At the r2SCAN meta-GGA level, KGeON [No. 29] (remark: signs depend on the cell's orientation) shows a piezoelectric constant e15 of 0.04 C/m², a piezoelectric constant e24 of -0.07 C/m², a piezoelectric constant e31 of 0.04 C/m², a piezoelectric constant e32 of -0.16 C/m² and a piezoelectric constant e33 of 0.09 C/m².

At the r2SCAN meta-GGA level, Ba3SrMg2Si4O14 [No. 8] (remark: signs depend on the cell's orientation) shows a piezoelectric constant e11 of 0.06 C/m², a piezoelectric constant e12 of 0.04 C/m², a piezoelectric constant e13 of 0.10 C/m², a piezoelectric constant e15 of -0.04 C/m², a piezoelectric constant e24 of 0.10 C/m² and a piezoelectric constant e26 of 0.05 C/m².

At the r2SCAN+rVV10 and r2SCAN level, InSe3 [P1] (remark: signs depend on the cell's orientation) shows a piezoelectric constant e31 of -0.01 C/m², a piezoelectric constant e32 of 0.01 C/m², a piezoelectric constant e33 of -0.06 C/m², a piezoelectric constant e34 of -0.40 C/m², a piezoelectric constant e35 of -0.03 C/m² and a piezoelectric constant e36 of 0.04 C/m².

According to r2SCAN meta-GGA, Ag2CdSiSeS3 [Cm] (remark: signs depend on the cell's orientation) has a piezoelectric constant e11 of 0.01 C/m², a piezoelectric constant e12 of 0.08 C/m², a piezoelectric constant e13 of 0.05 C/m², a piezoelectric constant e15 of 0.31 C/m², a piezoelectric constant e24 of -0.30 C/m² and a piezoelectric constant e26 of 0.00 C/m².

At the r2SCAN meta-GGA level, IrAsTe [No. 198] (remark: signs depend on the cell's orientation) shows a piezoelectric constant e14 of 0.14 C/m².

According to r2SCAN meta-GGA, Ge2ON2 [Imm2] (remark: signs depend on the cell's orientation) has a piezoelectric constant e15 of 0.18 C/m², a piezoelectric constant e24 of 0.42 C/m², a piezoelectric constant e31 of -0.13 C/m², a piezoelectric constant e32 of 0.20 C/m² and a piezoelectric constant e33 of -0.06 C/m².

At the r2SCAN+U and HSE06 level, SrCr2SnO6 [No. 146] (remark: signs depend on the cell's orientation) shows a piezoelectric constant e11 of -0.56 C/m², a piezoelectric constant e14 of 0.02 C/m², a piezoelectric constant e15 of 0.15 C/m², a piezoelectric constant e22 of -0.15 C/m², a piezoelectric constant e31 of 0.24 C/m² and a piezoelectric constant e33 of 1.49 C/m².

At the r2SCAN meta-GGA level, Cu3TaSe2S2 [Cmm2] (remark: signs depend on the cell's orientation) shows a piezoelectric constant e15 of 0.09 C/m², a piezoelectric constant e24 of -0.13 C/m², a piezoelectric constant e31 of 0.07 C/m², a piezoelectric constant e32 of -0.13 C/m² and a piezoelectric constant e33 of -0.01 C/m².

At the r2SCAN meta-GGA level, Sr4Zr4O11 [No. 1] (remark: signs depend on the cell's orientation) shows a piezoelectric constant e21 of 0.27 C/m², a piezoelectric constant e22 of 0.61 C/m², a piezoelectric constant e23 of 0.16 C/m², a piezoelectric constant e24 of -0.25 C/m², a piezoelectric constant e25 of -0.10 C/m² and a piezoelectric constant e26 of 0.24 C/m².

At the r2SCAN meta-GGA level, Sm(HCO2)3 [No. 160] (remark: signs depend on the cell's orientation) shows a piezoelectric constant e15 of -0.16 C/m², a piezoelectric constant e22 of 0.20 C/m², a piezoelectric constant e31 of -0.08 C/m² and a piezoelectric constant e33 of -0.37 C/m².

According to r2SCAN meta-GGA, TaO(PO4) [No. 9] (remark: signs depend on the cell's orientation) has a piezoelectric constant e31 of 0.18 C/m², a piezoelectric constant e32 of -0.53 C/m², a piezoelectric constant e33 of 7.14 C/m² and a piezoelectric constant e35 of 5.44 C/m².

According to r2SCAN+U and HSE06, ZnCo3F8 [C222] (remark: signs depend on the cell's orientation) has a piezoelectric constant e14 of 0.03 C/m², a piezoelectric constant e25 of 0.03 C/m² and a piezoelectric constant e36 of 0.02 C/m².

According to r2SCAN and PBEsol+U, PdPt2F9 [No. 5] (remark: signs depend on the cell's orientation) has a piezoelectric constant e34 of -0.58 C/m² and a piezoelectric constant e36 of -0.41 C/m².

At the r2SCAN meta-GGA level, CaAl2SiO6 [No. 5] (remark: signs depend on the cell's orientation) shows a piezoelectric constant e34 of -0.06 C/m² and a piezoelectric constant e36 of 0.00 C/m².

At the r2SCAN meta-GGA level, wurtzite AlAs [No. 186] (remark: signs depend on the cell's orientation) shows a piezoelectric constant e15 of -0.01 C/m², a piezoelectric constant e31 of -0.01 C/m² and a piezoelectric constant e33 of -0.01 C/m².

At the r2SCAN meta-GGA level, SiC [P3m1] (remark: signs depend on the cell's orientation) shows a piezoelectric constant e15 of 0.02 C/m², a piezoelectric constant e22 of 0.03 C/m², a piezoelectric constant e31 of -0.02 C/m² and a piezoelectric constant e33 of 0.06 C/m².

According to r2SCAN+rVV10 and r2SCAN, HfZrS6 [No. 6] (remark: signs depend on the cell's orientation) has a piezoelectric constant e31 of 0.00 C/m², a piezoelectric constant e32 of -0.01 C/m², a piezoelectric constant e33 of 0.02 C/m² and a piezoelectric constant e35 of 0.00 C/m².

According to r2SCAN+U and PBEsol+U, Ba3TiMo2O9 [No. 5] (remark: signs depend on the cell's orientation) has a piezoelectric constant e14 of 0.35 C/m², a piezoelectric constant e16 of -0.41 C/m², a piezoelectric constant e21 of -0.53 C/m², a piezoelectric constant e22 of -1.07 C/m², a piezoelectric constant e23 of -0.58 C/m² and a piezoelectric constant e25 of 0.30 C/m².

According to r2SCAN+rVV10 and r2SCAN, Au3NbTe2Se2 [Cmm2] (remark: signs depend on the cell's orientation) has a piezoelectric constant e15 of -0.13 C/m², a piezoelectric constant e24 of 0.19 C/m², a piezoelectric constant e31 of -0.10 C/m², a piezoelectric constant e32 of 0.13 C/m² and a piezoelectric constant e33 of 0.02 C/m².

According to r2SCAN meta-GGA, TiP2S6 [Fdd2] (remark: signs depend on the cell's orientation) has a piezoelectric constant e15 of -0.03 C/m², a piezoelectric constant e24 of 0.07 C/m², a piezoelectric constant e31 of 0.07 C/m², a piezoelectric constant e32 of 0.10 C/m² and a piezoelectric constant e33 of 0.19 C/m².

According to r2SCAN+U and HSE06, Ca3Mo2O7 [No. 9] (remark: signs depend on the cell's orientation) has a piezoelectric constant e31 of 0.40 C/m², a piezoelectric constant e32 of 0.17 C/m², a piezoelectric constant e33 of -0.45 C/m² and a piezoelectric constant e35 of -0.02 C/m².

According to r2SCAN meta-GGA, ZnAlPSe [R3m] (remark: signs depend on the cell's orientation) has a piezoelectric constant e15 of 0.04 C/m², a piezoelectric constant e22 of 0.01 C/m², a piezoelectric constant e31 of 0.04 C/m² and a piezoelectric constant e33 of 0.13 C/m².

At the r2SCAN+U and HSE06 level, grattarolaite (Fe3O3(PO4)) [R3m] (remark: signs depend on the cell's orientation) shows a piezoelectric constant e15 of 0.35 C/m², a piezoelectric constant e22 of 0.52 C/m², a piezoelectric constant e31 of 0.51 C/m² and a piezoelectric constant e33 of 0.40 C/m².

According to r2SCAN+U and HSE06, ScCrV2O6 [No. 1] (remark: signs depend on the cell's orientation) has a piezoelectric constant e21 of 0.10 C/m², a piezoelectric constant e22 of 0.02 C/m², a piezoelectric constant e23 of 0.08 C/m², a piezoelectric constant e24 of 0.32 C/m², a piezoelectric constant e25 of 0.18 C/m² and a piezoelectric constant e26 of 0.47 C/m².